amorphous phase of HfSiO$_{4}$, reaction Si-O + NH3 → Si-NH2 + H-O of one molecule with one Si-O bond, mean value for 3 representative bonds by r2SCAN on r2SCAN+rVV10 geometries (remark: barely checked against measurements; a learned potential made the glass; probably about 0.2 eV too low, to judge by coupled cluster on molecules; the search is unsure in glasses with a metal; at some sites the attacked bond doesn't fully break; the search may have missed a lower form; at some sites a higher saddle may lie on the way) → E(TS) − E(free molecule) − E(empty glass) 1.81 eV
phosphosilicate glass (P/Si molar ratio 0.125, simulated as Si$_{32}$P$_{4}$O$_{74}$), reaction P=O + H2 → P(H)-OH of one molecule with one P=O bond, representative site with d(P=O) = 1.45 Å, nearest-neighbour O at 1.45, 1.57, 1.57 and 1.58 Å from the attacked P, =O atom bound to 1 P by rev-vdW-DF2 on r2SCAN+rVV10 geometries (remark: barely checked against measurements; the glass is a bond-switching model; probably about 0.2 eV too low, to judge by coupled cluster on molecules) → E(TS) − E(free molecule) − E(empty glass) 2.20 eV, energy barrier relative to the most stable pre-reaction complex at the bond 2.33 eV
a-Si$_{3}$N$_{4}$ with 4.3 NH$_{2}$/nm² and 4.3 NH/nm², etch step (*N)2(*NH)SiF + HCl(g) → (*N)2SiClF···*NH2 (HCl adding across the Si-N back bond (to *NH)), at the reacting Si, whose initial neighbours F, N, N and N sit at 1.61, 1.70, 1.78 and 1.82 Å, lateral cell area 1.16 nm² by rev-vdW-DF2//r2SCAN+rVV10 (remark: r2SCAN+rVV10 missed its lab check on barriers; a barrierless path may exist; a higher saddle may lie on the way; its edge-sharing tetrahedra may be unusually reactive; one patch of a glass that a learned potential made; one site of one small amorphous model; other bonds change too; the surface is metastable, as it has a lower form) → relative TS energy (separated reactants = 0) 0.21 eV, ΔE‡_rev 2.40 eV
organosilicate glass (SiCOH) with 25% of its bridges as Si-CH$_{2}$-Si (Si$_{32}$C$_{16}$O$_{48}$H$_{32}$ model), reaction Si-C + HBr → Si-Br + H-C of one molecule with one Si-C bond, single typical site: bond length 1.85 Å, Si under attack with 2 O and 2 C neighbors, departing C with 2 H and 2 Si neighbors and angles to the bond of 109°, 109° and 110° by r2SCAN+rVV10 (remark: barely checked against measurements; the glass is a bond-switching model; probably about 0.2 eV too low, to judge by coupled cluster on molecules) → E(TS) − E(free molecule) − E(empty glass) 1.44 eV, energy barrier relative to the most stable pre-reaction complex at the bond 1.21 eV
amorphous phase of GeSe, reaction Ge-Se + H2 → Ge-H + H-Se of one molecule with one Ge-Se bond, single representative bond, d(Ge–Se) = 2.38 Å, ∠Ge–Se–Ge = 105°, attacked Ge bonded to 2 Se + 2 Ge, leaving Se to 2 Ge by PBE0-D3(BJ) on r2SCAN+rVV10 geometries (remark: barely checked against measurements; a learned potential made the glass; other bonds change too; probably about 0.2 eV too low, to judge by coupled cluster on molecules) → E(TS) − E(free molecule) − E(empty glass) 1.85 eV, energy barrier relative to the most stable pre-reaction complex at the bond 1.33 eV
α-cristobalite SiO2(101) with 4.9 single silanols per nm², reaction O-Ni(iPr-amd)* + H2 → O-NiH* + HiPr-amd (co-reactant's ligand exchange; following O-H* + Ni(iPr-amd)2 → O-Ni(iPr-amd)* + HiPr-amd; the grafted Ni is bonded to one O and one OH of the surface; iPr-amd = N,N'-diisopropylacetamidinato), 1.63 nm² cell by ωB97M-V//r2SCAN+rVV10 (remark: r2SCAN+rVV10 missed its lab check on barriers; a spin crossing wasn't calculated; the reference surface isn't in its lowest form; the reference surface relaxed to a lower form; the saddle may be that of another motion) → saddle-point energy relative to the separated reactants 0.71 eV, activation energy of the reverse reaction starting from the adsorbed products 1.13 eV, energetic span of the reaction path, desorption included (largest rise from any state to a later one) 1.65 eV
adsorbate-free GaN(10$\bar{1}$0) with one Si incorporated in the top layer at the closest like site not bonded to the reaction center, reaction NH3(g) → NH2* + H* (dissociative adsorption; NH2 goes to the Ga atom and H to the N atom) at two bonded surface atoms (bare Ga and bare N), A = 1.32 nm² per surface cell by rev-vdW-DF2//r2SCAN+rVV10 (remark: r2SCAN+rVV10 missed its lab check on barriers) → saddle-point energy relative to the separated reactants -0.73 eV, backward reaction barrier 1.18 eV
organosilicate glass (SiCOH) with one methyl group to three Si (modelled as Si30C10O55H30), reaction Si-O + HBr → Si-Br + H-O of one molecule with one Si-O bond, at one 1.61 Å bond picked as typical, with the attacked Si bonded to 4 O, and the leaving O to 2 Si at an angle of 138° to the bond by PBE0-D3(BJ) on r2SCAN+rVV10 geometries (remark: barely checked against measurements; the glass is a bond-switching model; probably about 0.2 eV too low, to judge by coupled cluster on molecules) → E(TS) − E(free molecule) − E(empty glass) 1.60 eV, energy barrier relative to the most stable pre-reaction complex at the bond 2.08 eV